Simulation summary

Compound	Space group	System	Method	Remark	Result	expt.
AlGaSnBi$_2$	No. 131	-	PBEsol	-	mean atomic volume 25.5 Å³/atom	-
Ta$_{12}$FeOs$_3$	No. 139	-	PBEsol	-	heat of formation -0.21 eV/atom	-
K2LaRuO6	Fm-3m	-	BEEF-vdW	-	mean atomic volume 15.9 Å³/atom	-
SiSe$_2$	No. 72	-1.5% uniaxial strain along [100]	HSE06+D3	-	d$_{max}$ from Si to its first coordination shell 2.275 Å	-
VW$_3$Se$_8$	No. 25	-0.5% biaxial strain in the (010) plane	rev-vdW-DF2	-	electronic DOS in a window of about ±0.4 eV centered on the Fermi energy 0.354 states/eV per atom; strain energy per atom 0.725 meV per atom; mean biaxial stress (tension positive) -1.079 GPa	-
BeCdZnSe$_3$	No. 44	-1.2% uniaxial strain along [010]	GLLB-SC	-	theoretical band gap 2.43 eV	-
In5GaN5As	Cm	-	r2SCAN	-	mean atomic volume 16.6 Å³/atom	-
CrWN$_2$	No. 8	-2.25% biaxial strain in the (001) plane	PBEsol	-	d$_{max}$ from N to its first coordination shell 2.111 Å; lattice strain perpendicular to the (001) planes 1.490 %	-
InGaAlSe$_3$	No. 8	on the lattice of InGaAlTe3	rev-vdW-DF2	-	theoretical band gap 0.62 eV	-
Ba$_3$SrMg$_2$Si$_4$O$_{14}$	No. 8	+1% uniaxial strain along [010]	r2SCAN	-	mean atomic volume 14.9 Å³/atom	-
HfTaC$_2$	No. 166	-	PBEsol	-	electronic DOS in a window of about ±0.2 eV centered on the Fermi energy 0.280 states/eV per atom; mean carrier speed at the Fermi energy 7.416 10⁵ m/s	-
LiTiCoSn	F-43m	-	LDA	-	elastic tensor component C$_{44}$ 90.98 GPa; VRH Poisson's ratio 0.265; isotropic aggregate V$_P$ 5.927 km s⁻¹; v$_t$ (polycrystal) 3.353 km s⁻¹; θ$_D$^el 468.9 K	-
Pd2Te	P63/mmc	-	r2SCAN	-	mean atomic volume 19.5 Å³/atom	-
SrYAuSe$_3$	No. 63	-	PET-OMAD-S (machine-learned potential)	-	heat of formation -1.49 eV/atom	-
MgMoN2	P63/mmc	+3% biaxial strain in the (0001) plane, other dimensions held	PBEsol	-	total (electronic + ionic) dielectric constant 17.2	-
ZnHgV2O7	C2	C2 order with 33% unlike pairs	MVS	-	directional harmonic mean hole mass ⟨1/m$_h$*⟩⁻¹ 2.247 m_0	-
Nb2TiMo	P4/mmm	-	HSE06	doubtful: it includes the strain energy of another functional's geometry	heat of formation -0.03 eV/atom	-
FePt$_3$Ni$_{12}$	No. 123	-	r2SCAN	-	theoretical band gap 0.00 eV	-
FeCo3Pd3	Cm	-	PET-OMat-S (machine-learned potential)	-	K$_0$ 145 GPa	-
C$_5$H$_6$N$_2$O$_4$	No. 2	at 6 GPa	rVV10	doubtful	electron effective mass m* 2.44 m_0	-
SrMg2As2O8	R-3	-	PBEsol	-	heat of formation -2.18 eV/atom	-
Ga$_3$BP$_4$	No. 121	I-42m order	PBEsol	-	heat of formation -0.31 eV/atom	-
Sc2InSbO6	R3	-	PBEsol	-	K$_0$ 141 GPa	-
Mn2Co5	R-3m	-	SevenNet-0 (machine-learned potential)	-	heat of formation -0.08 eV/atom	-
weberite-type La$_3$NbO$_7$	No. 62	+1.2% biaxial strain in the (100) plane	evGW0@r2SCAN	-	theoretical band gap 5.11 eV	unstrained La3NbO7 (phase not stated): band gap 3.9 eV (powder)
PbMgSe$_2$	No. 166	P-1 order with 50% unlike pairs	HSE06	doubtful: it includes the strain energy of another functional's geometry	relative energy vs. C2/m ordering -10.42 meV per atom	-
CdHgSSe	No. 46	+3% biaxial strain in the (001) plane, other dimensions held	B3LYP	-	theoretical minimum direct energy gap 0.982 eV	-
GeSiC	No. 109	-	HSE06	-	electronic DOS in a window of about ±0.2 eV centered on the Fermi energy 0.058 states/eV per atom	-
ZrNb$_3$Se$_8$	No. 166	+2.4% biaxial strain in the (0001) plane	LDA	-	theoretical band gap 0.00 eV	-
BaLiBi	No. 194	-	TASK	-	directional harmonic mean hole mass ⟨1/m$_h$*⟩⁻¹ 0.248 m_0	-
Na$_2$CaBe$_2$F$_8$	No. 166	-	SG4	doubtful	directional harmonic mean hole mass ⟨1/m$_h$*⟩⁻¹ 4.104 m_0	-
Mn$_2$IrCo$_2$PdGa$_2$	No. 115	-	PET-OMat-S (machine-learned potential)	-	elastic tensor component C$_{44}$ 108.6 GPa; VRH Poisson's ratio 0.315; isotropic aggregate V$_P$ 4.972 km s⁻¹; v$_t$ (polycrystal) 2.585 km s⁻¹; θ$_D$^el 364.9 K	-